Simulation summary

| Formula | Symmetry | Case | Method | Result |
|---|---|---|---|---|
| BeCN2 | Cmc21, No. 36 | hydrogen in an interstitial position | r2SCAN+rVV10, against HSE06's band edges | formation energy of H_i⁺ at the VBM -0.40 eV |
| ReTcO | P63mc, No. 186 | - | DFT-r2SCAN | ΔE_f -0.58 eV per atom |